| formula | system | theory | remark | transition level above valence band of 4H-SiC (+2/0) [eV] | transition level above valence band of 4H-SiC (0/-1) [eV] |
|---|---|---|---|---|---|
| La on Si's site near the interface of nitrided SiO2 on the polar faces of 4H-SiC | 2.9 Å into the 4H-SiC from interface 1, the Si face, (0001), of 4H-SiC against nitrided SiO2 | HISS | one site in one model | 0.78 | 1.31 |